We ran DFT-r2SCAN on the Al₄CoNi₄Ti(0 1 0) surface [Cm] (8.1 Å thin film) and found that its mean distance to the nearest neighbour is 2.419 Å, its distance between the film's outermost nuclei is 6.345 Å and its shortest distance between two atoms is 2.365 Å.
When the AlSc₂Y(1 1 0) surface [P4mm] (11.7 Å thin film) is calculated with HSEsol, the density of states within about 0.2 eV of the Fermi level is 0.890 states/eV per atom.
When the Rh₂SrZn₂(1 0 0) surface [I4/mmm] (8.5 Å thin film) is calculated with DFT-HSE06, the work function is 3.6 eV.
We ran DFT (LDA) on LaNi₂ScSn₂ [P-3m1] and found that its density of states within about 0.4 eV of the Fermi level is 0.643 states/eV per atom.
When CuIr₃Zn₄ [I4/mmm] is calculated with PET-OMat-S (machine-learned potential), the shear modulus (Hill average) is 62.54 GPa, the Young's modulus (Hill average) is 168.2 GPa, the elastic constant C11 is 302.1 GPa, the elastic constant C12 is 80.89 GPa, the elastic constant C13 is 157.6 GPa and the elastic constant C33 is 226.9 GPa.
When the Ag₂Al₅Ni(11-20) surface [R3m] (4.3 Å thin film) is calculated with DFT (LDA) (remark: doubtful: the cells may differ in a second way, such as a distortion that only some of them made, so their differences needn't come from the stated change), the density of states within about 0.2 eV of the Fermi level is 0.539 states/eV per atom.
When Ag₂Pd₃Sb [P2/m] is calculated with DFT-PBEsol, the calculated band gap is 0.0 eV.
When the (110) surface of Ga2PAs [Pca21] (9.6 Å film) is calculated with DFT-r2SCAN, the ionization potential is 5.1 eV.
We ran DFT-PBEsol on the SnTaTi(0 0 1) surface [I4/mmm] (21.9 Å thin film) and found that its density of states within about 0.2 eV of the Fermi level is 0.604 states/eV per atom.
When LaNiO₃ [R-3c] is calculated with r²SCAN+rVV10, the density of states within about 0.4 eV of the Fermi level is 0.117 states/eV per atom, the spin polarisation near the Fermi level is 90.92 % and the largest spin moment on one atom is 1.008 μB.
When Cl substituting for S (site 1 of 2) in SnPtS2Te2 [P3m1] (1 in 8) is calculated with HSE06+D3(BJ), the substitution energy is 0.1 eV.
We ran DFT-PBEsol on a neutral Te antisite on the Se site in Pb₂SeTe [P4/nmm] (32-atom host supercell, chemical potentials taken from the elemental phases) and found that its formation energy is 0.3 eV.